First-principles data

We ran r2SCAN+rVV10 with HSE06 band edges on a Te monovacancy in Ag$_2$GeTe$_2$S (Cmc2$_1$) (in the growth environment that most promotes this defect) (remark: further charges may be stable) and found that its defect formation energy with E$_F$ halfway between the VBM and CBM is 1.02 eV. We ran r2SCAN with HSE06 band edges on interstitial Ga in luzonite-type Ga$_3$AlAs$_4$ (in the growth environment that most promotes this defect) (remark: further charges may be stable) and found that its defect formation energy with E$_F$ halfway between the VBM and CBM is 2.65 eV.